Crystal	Symmetry	System	Theory	Remark	Isotropic ⁴⁵Sc hyperfine coupling constant A_iso [MHz]	⁴⁵Sc dipolar hyperfine coupling constant T (A_∥ = a_iso + 2T) [MHz]
monoclinic HfO2	P21/c	Sc on Hf's site, charge +1, spin 1, about C1 symmetry, nucleus: Sc with 7 O at 2.11 to 2.21 Å, part of the defect, 2.16 Å from the atom with the most spin	DD-PBE0 on HSE06 geometries	transition-metal guests' couplings missed their lab check; a lower, rearranged state exists	-11.7	0.48
rock-salt MgO	-	Mg-site Li paired with Mg-site Sc, charge +1, spin 1/2, about Cs symmetry, nucleus: Sc with 6 O at 2.06 to 2.13 Å, part of the defect, 3.6 Å from the atom with the most spin	r2SCAN on HSE06 geometries	transition-metal guests' couplings missed their lab check; HSE06, which gave the structure, may spread the hole too far	-1.15	0.19